r²SCAN ΔSCF on HSE06 geometries gives an O atom (bonded to 2 Al at 1.84 to 2.01 Å and 2 In at 2.06 to 2.29 Å; 4.4 Å from the defect's centre; 0.6 Å into the amorphous In3GaZn2O8 from the interface) at an O vacancy (charge +2; 1.2 Å into the amorphous Al2O3 from the interface) in a stack of amorphous Al2O3 on amorphous In3GaZn2O8 (remark: atoms' shifts narrowly missed their lab check; one small model of the interface; includes a wider rearrangement of the stack) an O 1s core-level shift with respect to the mean binding energy in the interior of a-In3GaZn2O8 without the defect of 0.89 eV.
HSE06 ΔSCF on r²SCAN geometries gives an O atom (of a hydroxyl; neighbours Zn at 1.91 Å (which has 4 O), Zn at 2.03 Å (4 O), Zn at 2.19 Å (5 O); H at 1.027 Å; 1.03 Å from the defect) at interstitial H (charge -1; as a hydroxyl; nearest metals Zn at 2.2 Å, Zn at 2.4 Å, Zn at 2.5 Å, Zn at 2.6 Å and Zn at 2.7 Å) in Ga-Zn-O in the amorphous phase (Ga:Zn at. ratio 1:2) (remark: a learned potential made the glass; metals trap two of the electrons, and in HSE06 such forms are almost never as stable as charge +1; includes a lasting rearrangement of the glass; without the cell's charged background, about 0.2 eV higher per unit of positive charge) an O 1s core-level shift (CLS) from the mean O binding energy in the pristine film of 0.51 eV.
PBEsol ΔSCF on HSE06 geometries predicts that an O atom (bonded to 3 Zr at 2.02 to 2.20 Å; 2.1 Å from the defect's centre; 5.1 Å into the amorphous Hf0.5Zr0.5O2 from the interface) at an O vacancy (charge +2; 5.6 Å into the amorphous Hf0.5Zr0.5O2 from the interface) in a stack of amorphous Hf0.5Zr0.5O2 film on amorphous SiO2 (remark: atoms' shifts narrowly missed their lab check; one small model of the interface; includes a wider rearrangement of the stack) has an O 1s CLS vs. the same atom with the defect absent of 0.33 eV, a contribution of initial-state effects to the oxygen 1s XPS shift compared with the same atom without the defect of 0.43 eV and an O 1s chemical shift due to final-state effects, relative to the same atom in the defect-free system of -0.10 eV.
r²SCAN ΔSCF on r²SCAN+rVV10 geometries gives an O atom (in C5H9O2; bonded to C, and to Si of the surface; accepting an H bond from O) of reacted acetylacetone (enol) (turned into C5H9O2 (with H from the slab, on Si)) on α-cristobalite SiO2(101) with 4.9 Si-H groups per nm² (surface coverage 0.61 nm⁻²) (remark: not checked against measurements; other products may be lower) an O 1s XPS chemical shift from O bound to C in gas-phase acetylacetone (Hacac) of 0.34 eV, an initial-state part of the O 1s shift (relative to O bonded to C in gaseous Hacac) of 0.86 eV and a screening (final-state) part of the O 1s binding-energy shift vs. O bonded to C in gas-phase acetylacetone of -0.52 eV.